First-principles data

InAlTe3 [Pm-3m]; DFT (r2SCAN); formation energy 0.0 eV/atom